tetragonal Ga2Ta3 (211) surface [P4/mbm] | r2SCAN (remark: on (211), with the saddle 1.41 eV below the gas) | r2SCAN activation energy for N2 dissociation from the gas phase: 0.00 eV
orthorhombic GaPtTm (101) surface [Pnma] | r2SCAN (remark: on (101), next to Ga and Tm) | r2SCAN activation energy for N2 dissociation from the gas phase: 0.91 eV | DFT-r2SCAN reaction barrier for N2 dissociation from the adsorbed molecular precursor: 1.36 eV | r2SCAN saddle-point energy for N2 dissociation: 0.907 eV
Y4BSe3 [Cmmm], (201) surface | r2SCAN (remark: on (201), with the saddle 1.93 eV below the gas) | r2SCAN activation energy for N2 dissociation from the gas phase: 0.00 eV
Ca3Pt4Al7 [Immm], (010) surface | r2SCAN (remark: on the Ca3Al side of (010), with the saddle 0.06 eV below the gas) | r2SCAN activation energy for N2 dissociation from the gas phase: 0.00 eV